Simulation summary

| compound | symmetry | method | remark | formation energy per atom [eV atom⁻¹] |
|---|---|---|---|---|
| rhombohedral RuKO3 | R-3m | AM05 | doubtful: it includes the strain energy of another functional's geometry | -1.3 |
| orthorhombic Al5Cu2CoRh2 | Amm2 | MACE-MPA-0 (machine-learned potential) | - | -0.7 |
| HfCoSi2 | Cmcm | LDA | doubtful: it includes the strain energy of another functional's geometry | -0.8 |
| orthorhombic ordered NbW0.5Mo1.5 | Cmmm | vdW-DF3-opt2 | doubtful: it includes the strain energy of another functional's geometry | -0.1 |
| hexagonal InAu2Ca | P63/mmc | r²SCAN | - | -0.7 |
| monoclinic In4As3PS8Se8 | C2 | PET-OMat-S+D3(BJ) (machine-learned potential) | - | -0.2 |
| orthorhombic Al6Ni6Pt2RuCo | Imm2 | rSCAN | doubtful: it includes the strain energy of another functional's geometry | -0.5 |
| rhombohedral Co5Te6 | R-3 | TM | doubtful: it includes the strain energy of another functional's geometry | -0.2 |